| Formula | Space group | System | Theory | Enthalpy of formation [eV/atom] | observed |
|---|---|---|---|---|---|
| Rb2NbCl6 | I4/mmm | - | r²SCAN+rVV10 | -2.01 | Rb2NbCl6 (Fm-3m): formation enthalpy = -1619 kJ/mol, or -1.864 eV/atom |
| ScCoBi | F-43m | - | DFT-r2SCAN | -0.34 | - |
| ScPtGa2 | Cmcm | - | DFT-r2SCAN | -0.95 | - |
| PrPt2 | Fd-3m | - | DFT-PBE | -1.01 | - |
| OsTaTe4 | C2/m | - | r²SCAN+rVV10 | -0.28 | - |
| TiFe2P2 | I4/mmm | - | DFT-r2SCAN | -0.62 | - |
| MoFeCoP | I-42m | - | DFT-PBE | -0.35 | - |
| fcc strontium | - | no spin | r²SCAN+D3 | 0.01 | - |